Q: What does MACE-MPA-0 (machine-learned potential) give for Sr2LaBiO6 (P4/mmm)?
A: The formation energy from the elements is -2.29 eV atom⁻¹.

Task: estimate the SevenNet-l3i5 (machine-learned potential) result for Mg2Hf3O8 (P6_3mc, no. 186).
Answer: formation energy from the elements -3.21 eV atom⁻¹